DFT results

[HSE06] α-quartz germanium(IV) oxide [P3121, #152], pair made of a hydrogen interstitial defect and a fluorine substitutional on oxygen (H_i–F_O): defect magnetic moment μ in the q = +2 state = 0 Bohr magnetons, defect magnetic moment μ in the q = 0 state = 0 Bohr magnetons